Computed values

HSE06 on r2SCAN geometries predicts that a Zn atom (bonded to 5 O at 1.89 to 2.20 Å) in non-crystalline InGaZnO₄ formed by cooling at 270 kelvin per picosecond (pristine, quenched model 7) (remark: such values missed their lab check; a learned potential made the glass) has a ⁶⁷Zn quadrupole coupling C_Q (eQV_zz/h) of -6.9 MHz.
r2SCAN meta-GGA predicts that a Zn atom (bonded to 4 O at 1.92 to 2.10 Å) in amorphous 5:1:6 indium-gallium-zinc oxide (pristine, quenched model 4) (remark: such values missed their lab check; a learned potential made the glass) has a ⁶⁷Zn quadrupole coupling C_Q (eQV_zz/h) of 26.6 MHz and a η (EFG) of 0.33.
LAK on r2SCAN geometries gives a Zn atom (bonded to 4 O; 3.04 Å from the defect) at interstitial H (charge -1; as H on metal; nearest metals In at 1.8 Å, In at 2.0 Å, Zn at 3.0 Å, Zn at 3.0 Å and Zn at 3.2 Å) in amorphous In-Ga-Zn oxide (In:Ga:Zn = 1:1:4) (remark: such values missed their lab check; a learned potential made the glass; usually not the lowest form at this charge; includes a lasting rearrangement of the glass) a ⁶⁷Zn quadrupole coupling C_Q (eQV_zz/h) of -9.6 MHz.
HSE06 on r2SCAN geometries gives a Zn atom (bonded to 4 O; 3.66 Å from the defect) at an O vacancy (charge 0; the missing O was bonded to 3 In and 1 Zn; nearest metals Zn at 1.6 Å, In at 1.9 Å, In at 2.5 Å, In at 2.9 Å and In at 3.1 Å) in amorphous 3:1:2 indium-gallium-zinc oxide (remark: such values missed their lab check; a learned potential made the glass; it may ionize in a larger cell) a ⁶⁷Zn quadrupole coupling C_Q (eQV_zz/h) of 31.6 MHz.